Formula, Space group, Functional, Remark, Formation energy [eV/atom], lab value
HfMoNi6, No. 187, PET-OMat-S (machine-learned potential), -, -0.28, -
Sr2Pt2In, Immm, GGA-PBEsol, -, -0.76, -
TiCu2Ir, No. 25, GGA-PBEsol, -, -0.31, -
Mg2BeCdS4, No. 160, r²SCAN, -, -1.26, -
Au4CuSn3, No. 25, PET-MAD-S 1.6 (machine-learned potential), -, -0.01, -
CaMg2Sb2, No. 164, PET-OMAD-S (machine-learned potential), -, -0.73, -
Ni6In2N, No. 225, LDA, -, -0.23, -
LiMg3Sc4Pt4, P-1, r²SCAN, -, -0.94, -
Zn3TeN4, I-42m, GGA-PBEsol, -, 0.18, -
NaAlP2Se4S2, P1, PET-MAD-S 1.6+D3(BJ) (machine-learned potential), -, -0.68, -
BaAs2Sb, C2/m, r²SCAN, -, -0.72, -
CdPb3TeSSe2, Amm2, r²SCAN, -, -0.58, -
Pb4HgTeSe4, No. 87, r²SCAN, -, -0.51, -
MoRh3Zn2, No. 123, LAK, doubtful: it includes the strain energy of another functional's geometry, -0.32, -
V4AgCuC2, No. 187, SOGGA11, -, -0.38, -
L12 NbCo3, No. 221, WC, -, -0.22, NbCo3 (phase not stated): formation enthalpy -14.1 kcal/mol (298 K)
MnSb2O6, No. 162, r²SCAN, -, -1.65, -
Sc9Hf2Zr, Immm, BEEF-vdW, -, 0.06, -
Cu2HgSnTe3Se, No. 8, MACE-MPA-0 (machine-learned potential), -, -0.21, -
CaMgPd2Al2, No. 164, MS2, -, -0.62, -
Sc2SbSe, No. 123, RPA@r2SCAN, -, -1.39, -
HfZr2Ag, No. 123, BEEF-vdW, -, -0.07, -
MgIn2SnAs4, I-42m, SCAN+rVV10, -, -0.32, -
BaPdO3, No. 12, r2SCAN+D3(BJ)-ATM, -, -1.68, -